LaYO$_3$ (P3m1, #156) by revPBE → formation energy -3.27 eV per atom